First-principles data

LDA on r2SCAN+rVV10 geometries gives a metal-ferroelectric-metal stack of (001)-oriented P4mm PbTiO3 and Pt(001) electrodes at zero bias (9 cation planes thick, ending in PbO, fcc Pt strained to fit the film, abrupt single-domain model) (remark: the same calculation in r2SCAN+rVV10 missed its lab check; the film is so thin that its interfaces distort its middle; includes any change in the interface's bonding) a change in electron Schottky barrier height on polarization reversal (P away from minus toward the electrode) of 0.27 eV.

PBEsol on r2SCAN+rVV10 geometries predicts that a capacitor at V = 0 (film: wurtzite Zn0.67Mg0.33O (0001), both electrodes: NbN (111) with Nb termination) (8 cation planes thick, ordered alloy with zigzag chains of the rarer cation, rock-salt NbN strained to fit the film, single domain) (remark: the same calculation in r2SCAN+rVV10 missed its lab check; an interface reacted; carriers spilled into the film in r2SCAN+rVV10, so barriers and fields reflect a pinned band edge, not the interface; includes any change in the interface's bonding) has a change in electron Schottky barrier height on polarization reversal (P away from minus toward the electrode) of 0.65 eV.

PBEsol on r2SCAN+rVV10 geometries predicts that a short-circuited metal-ferroelectric-metal capacitor with (001)-oriented Pca21 Hf0.5Zr0.5O2 and VN(110) electrodes (8 cation planes thick, ordered alloy, rock-salt VN strained to fit the film, single domain, polarization counted from cubic fluorite) (remark: the same calculation in r2SCAN+rVV10 missed its lab check; the electrode is strained by up to 6.4%; an electrode reconstructed; an interface reacted; includes any change in the interface's bonding) has a change in electron Schottky barrier height on polarization reversal (P away from minus toward the electrode) of 0.28 eV.

PBEsol with a finer k-mesh on r2SCAN+rVV10 geometries predicts that an orthorhombic (Pca2_1) Hf0.5Zr0.5O2(001) ferroelectric capacitor with W(110) electrodes at zero bias (8 cation planes thick, ordered alloy, bcc W strained to fit the film, abrupt single-domain model, polarization counted from cubic fluorite, with Al in place of all the outermost cations and 1/2 O removed for each outermost cation at its top interface, at the bottom electrode) (remark: the same calculation in r2SCAN+rVV10 missed its lab check; includes any change in the interface's bonding) has a change in electron Schottky barrier height on polarization reversal (P away from minus toward the electrode) of -0.33 eV.